## Al2 Mn2 Si1 (P-3m1, no. 164)
hybrid DFT (HSE06) results
remark: doubtful
c44: 58.38 GPa
Hill-averaged Poisson ratio: 0.269
polycrystalline longitudinal elastic wave velocity v_l: 5.530 km/s
shear sound speed (polycrystalline): 3.107 km/s
Θ_D (elastic): 410.3 K

## In1 Pt1 Zr1 (P-62m, no. 189)
MACE-MPA-0 (machine-learned potential) results
c44: 55.94 GPa
Hill-averaged Poisson ratio: 0.341
polycrystalline longitudinal elastic wave velocity v_l: 4.137 km/s
shear sound speed (polycrystalline): 2.034 km/s
Θ_D (elastic): 250.8 K

## Ti (Fm-3m, no. 225)
vdW-DF-cx results
c44: 63.56 GPa
Hill-averaged Poisson ratio: 0.354
polycrystalline longitudinal elastic wave velocity v_l: 5.991 km/s
shear sound speed (polycrystalline): 2.847 km/s
Θ_D (elastic): 371.9 K
measured: Ti (P63/mmc): Poisson's ratio = 0.35 (298 K), longitudinal speed of sound = 6070 m/s (298 K), transverse speed of sound = 3.1 km/s (iodide titanium crystal bar), Debye temperature = 430 K (approximate value)

## As1 Ga1 H1 Na1 (P63mc, no. 186)
MACE-MPA-0 (machine-learned potential) results
c44: 14.93 GPa
Hill-averaged Poisson ratio: 0.253
polycrystalline longitudinal elastic wave velocity v_l: 3.933 km/s
shear sound speed (polycrystalline): 2.261 km/s
Θ_D (elastic): 280.0 K

## Be1 Cd5 S2 Te4 (P3m1, no. 156)
PET-OMat-S (machine-learned potential) results
c44: 10.55 GPa
Hill-averaged Poisson ratio: 0.355
polycrystalline longitudinal elastic wave velocity v_l: 3.358 km/s
shear sound speed (polycrystalline): 1.593 km/s
Θ_D (elastic): 170.7 K

## YCoNiAs2 (P4/nmm)
MACE-MPA-0 (machine-learned potential) results
c44: 53.51 GPa
Hill-averaged Poisson ratio: 0.334
polycrystalline longitudinal elastic wave velocity v_l: 5.077 km/s
shear sound speed (polycrystalline): 2.533 km/s
Θ_D (elastic): 336.6 K

## TiMnIrNi (P42/mmc), on the lattice of TiMnIrRu
PET-OMat-S (machine-learned potential) results
c44: 90.79 GPa
Hill-averaged Poisson ratio: 0.390
polycrystalline longitudinal elastic wave velocity v_l: 3.830 km/s
shear sound speed (polycrystalline): 1.628 km/s
Θ_D (elastic): 225.9 K

## C1 I1 N1 (P4/nmm, no. 129)
rVV10 results
c44: 4.37 GPa

## MnV5Cr2 (I4/mmm), on the lattice of TiV5Cr2
SevenNet-l3i5 (machine-learned potential) results
c44: 41.90 GPa
Hill-averaged Poisson ratio: 0.356
polycrystalline longitudinal elastic wave velocity v_l: 5.733 km/s
shear sound speed (polycrystalline): 2.708 km/s
Θ_D (elastic): 383.4 K

## ordered Cs0.5Rb0.5CaAs (P4mm, no. 99)
PET-OMat-S (machine-learned potential) results
c44: 6.28 GPa
Hill-averaged Poisson ratio: 0.277
polycrystalline longitudinal elastic wave velocity v_l: 3.175 km/s
shear sound speed (polycrystalline): 1.765 km/s
Θ_D (elastic): 175.7 K

## InAlSbAs (P3m1)
DFT (PBEsol) results
c44: 20.94 GPa
Hill-averaged Poisson ratio: 0.292
Vickers hardness predicted by an empirical model: 3.966 GPa
polycrystalline longitudinal elastic wave velocity v_l: 4.269 km/s
shear sound speed (polycrystalline): 2.316 km/s
Θ_D (elastic): 251.3 K

## Ag1 Ni2 Sn4 (R-3m, no. 166)
PET-OMat-S (machine-learned potential) results
c44: 33.51 GPa
Hill-averaged Poisson ratio: 0.312
polycrystalline longitudinal elastic wave velocity v_l: 3.793 km/s
shear sound speed (polycrystalline): 1.981 km/s
Θ_D (elastic): 241.0 K

## Ag1 Nb4 (I4/m, no. 87)
SevenNet-l3i5 (machine-learned potential) results
c44: 39.82 GPa
Hill-averaged Poisson ratio: 0.399
polycrystalline longitudinal elastic wave velocity v_l: 4.600 km/s
shear sound speed (polycrystalline): 1.888 km/s
Θ_D (elastic): 241.2 K

## Ag2 Al1 Au1 (P4/mmm, no. 123)
PET-OMAD-S (machine-learned potential) results
c44: 36.11 GPa
Hill-averaged Poisson ratio: 0.383
polycrystalline longitudinal elastic wave velocity v_l: 3.783 km/s
shear sound speed (polycrystalline): 1.649 km/s
Θ_D (elastic): 218.7 K

## As1 Cu5 Ti1 (P4/mmm, no. 123)
PET-OMat-S (machine-learned potential) results
c44: 31.39 GPa
Hill-averaged Poisson ratio: 0.426

## ordered Sn0.5Si0.25Ge0.25O2 (I-4m2, no. 119)
SevenNet-l3i5+D3(BJ) (machine-learned potential) results
c44: 76.07 GPa
Hill-averaged Poisson ratio: 0.309
polycrystalline longitudinal elastic wave velocity v_l: 7.265 km/s
shear sound speed (polycrystalline): 3.820 km/s
Θ_D (elastic): 567.3 K